gaseous CrO2(OiPr)2, name: diisopropoxodioxochromium; ωB97M-V//ωB97X-D3(BJ); change in the anion's energy on relaxing from the neutral's geometry -0.74 eV